DFT results

formula	space group	case	method	CBM depth below vacuum [eV]
ordered Ge0.5Si0.5O2(001) surface	P21/c	d_slab = 9.4 Å	PBE+D3(BJ)	4.7